Simulation summary

[rev-vdW-DF2] tetragonal Ir₃Si (space group I4/mcm), Zn at the Si position (Zn_Si), 1 out of 8 (remark: doubtful: it includes the strain energy of another functional's geometry): substitutional energy = 2.04 eV
[r²SCAN] tetragonal silver lanthanum tungstate (space group I4̄): volume = 14.0 Å³/atom